Calculated properties

| compound | system | theory | remark | surface work function prior to functionalisation [eV] |
|---|---|---|---|---|
| bare Cu(100) | ordered monolayer of the phosphonic acid C8H19O3P (R-PO(OH)2 → RPO3H* + ½ H2, R = octyl), 4.51 molecules per nm², 2 per cell | optB88-vdW on rev-vdW-DF2 geometries | not checked against measurements; noisy by about 0.05 eV | 4.83 |